Task: estimate the transition-state theory on r²SCAN+rVV10 result for the reaction O-H* + RuO4 → O-RuO3(OH)* at a full inhibitor layer of pivalic acid (bound by tBuCOOH + OH* → C5H9O2* + H2O; 2.8 per nm²), less one molecule per cell, on amorphous SiO₂ with 4.1×10¹⁴ OH/cm² (1.45 nm² slab cell, gas phase at 10 Pa) (remark: not checked against measurements; one patch of a glass that a learned potential made; the product can fall back, so it assumes a further step that takes 1 s; the slab has a lower form; with estimated vibrations).
Answer: base-10 logarithm of the per-site net rate in s⁻¹ at 150 °C, assuming no competing reactions -19.4, base-10 logarithm of the per-site net rate in s⁻¹ at 250 °C, assuming no competing reactions -18.0 and base-10 logarithm of the per-site net rate in s⁻¹ at 350 °C, assuming no competing reactions -17.0